* hydrogenated amorphous silicon carbide (a-SiC:H, 42 at.% H, Si40C44H60 cell), reaction Si-C + H2 → Si-H + H-C of one molecule with one Si-C bond, at one 1.88 Å bond picked as typical, with the attacked Si bonded to 1 H and 3 C, and the leaving C to 2 H and 2 Si at angles of 108°, 111° and 112° to the bond, with the molecule beside it, before it reacts: r²SCAN+rVV10 (remark: the glass is a bond-switching model) Bader charge of the attacked Si 2.72 e, Bader charge of the leaving C -1.44 e, Bader charge of the molecule's attacking H -0.02 e, Bader charge of the transferred H 0.00 e
* amorphous form of InGaZnO4, O atom (bonded to 3 Ga and 1 Zn; 3.10 Å from the defect) at an O vacancy holding two H (charge 0; as two H on metals; the missing O was bonded to 2 In, 1 Ga and 1 Zn; nearest metals Ga at 2.1 Å, In at 2.2 Å, Zn at 2.3 Å, In at 2.5 Å and Zn at 3.2 Å): LAK on r²SCAN geometries (remark: such values missed their lab check; a learned potential made the glass) quadrupole coupling C_Q of ¹⁷O 2.14 MHz
* the transition state of the gas-phase reaction CoCp2 + SiH(NH2)3 → CoHCp + Si(NH2)3(cyclo[CHCHCHCHCH]), doublet path; second reactant: a molecular model of a hydride on nitride; surface modeled: silicon nitride: ωB97X-D3(BJ) (remark: another of the model's groups binds in the highest saddle, which may lie too low) Co-C distance (breaking bond) 2.40 Å, Co-C Mayer bond order (breaking bond) 0.53, Si-H distance (breaking bond) 1.55 Å, Si-H Mayer bond order (breaking bond) 0.69, Co-H distance (forming bond) 1.80 Å, Co-H Mayer bond order (forming bond) 0.29
* monoclinic (P21/c) Hf0.5Zr0.5O2 with Ca on 3.12% of the cation sites and compensating vacancies on 1.56% of the O sites, clamped to the polar phase's (001) plane at +2% biaxial strain, in its own lowest orientation, one quasi-random Zr16Hf15CaO63 cell: LDA (remark: not checked against measurements) energy relative to the polar Pca21 film -68.9 meV per formula unit
* CoSi2, B step (close-packed, with a triangular microfacet) on the (111) surface, fluorite structure, unreconstructed, terrace ending in a whole Si-Co-Si layer, one layer high, from the vicinal (553) surface with terraces 14.1 Å wide, third lowest-energy edge termination in PBEsol at midway chemical potentials, whose least coordinated atom is Co with 4 neighbours, with 1 fewer Si atom per period than the crystal and its terraces would have: RPBE on rescaled PBEsol geometries (remark: the same calculation in r2SCAN+rVV10 missed its lab check) step formation energy per period (chemical potentials midway between the pure elements' limits) 1162 meV, step formation energy per length (chemical potentials midway between the pure elements' limits) 305.3 meV/Å, step formation energy per period (Co-rich, at pure Co's chemical potential) 845 meV, step formation energy per period (Si-rich, at pure Si's chemical potential) 1480 meV
* Cu(111) (clean surface), surface Cu atom (bonded to 9 Cu, and to Si of the adsorbate; level with the adsorbate-free surface's top heavy atom; one of 3 alike) beside reacted SiBr4 (split into Br3Si (on Cu) and Br (on Cu)), adsorbate coverage of 1.14 per nm²: RPBE ΔSCF on r²SCAN+rVV10 geometries (remark: its lab check passed, but had no case like this; other products may be lower) core-level Cu 2p3/2 binding energy (from the Fermi level, calibrated to one measured line) 932.94 eV, core-level Cu 2p3/2 binding-energy shift (relative to the substrate's own line) 0.13 eV
* Al2La (No. 227), Cl at an interstitial site (Cl_i): RPBE + defect scattering theory (remark: not checked against measurements) residual resistivity in the dilute limit 39.0 μΩ cm per at.%
* Ru(0001) slab with adsorbed atomic I: detailed balance with unit sticking on optB88-vdW//rev-vdW-DF2 (remark: the same calculation in rev-vdW-DF2 missed its lab check on binding energies) log10 of the desorption rate constant in s⁻¹ (200 °C) -23.8, log10 of the desorption rate constant in s⁻¹ (300 °C) -17.2, log10 of the desorption rate constant in s⁻¹ (400 °C) -12.5